{"compound": "Sr12Zn5In", "space_group": "Immm, no. 71", "method": "DFT (r2SCAN)", "Sr 4d projected DOS at the Fermi level (states/eV per Sr atom)": 0.63, "Zn 3d projected DOS at the Fermi level (states/eV per Zn atom)": 0.004, "In 5s projected DOS at the Fermi level (states/eV per In atom)": 0.018, "In 5p projected DOS at the Fermi level (states/eV per In atom)": 1.16}
{"compound": "CaB2N2H10", "space_group": "C2", "method": "r²SCAN+rVV10 shifted to the HSE06 gap", "E_onset (direct absorption, α = 1/μm) [eV]": 5.82, "theoretical absorption onset relative to the band gap [eV]": 0.63, "E_onset (direct absorption, α = 10/μm) [eV]": 6.81, "direct absorption coefficient at 589 nm [per μm]": 0.00, "theoretical maximum power conversion efficiency of a 0.5 μm thick solar cell from direct absorption [%]": 0.0}
{"compound": "6H-B Ba3NiSb2O9", "method": "r²SCAN+U", "electric field gradient Vzz at Ni [×10²¹ V/m²]": 0.59, "electric field gradient asymmetry η at the nickel nucleus": 0.02, "absolute value of eQV_zz/h at the nickel nucleus [MHz]": 2.30, "highest nuclear quadrupole resonance frequency of nickel [MHz]": 1.15}
{"compound": "Ca4MgSn3", "space_group": "I4/mcm", "method": "DFT (r2SCAN)", "DOS at the Fermi level (SOC included) [per eV per atom]": 0.75}